Compound & Space group & Method & Theoretical band gap [eV] \\
\hline
Rb2SeI2Cl4 & I4/m & HSE & 2.00 \\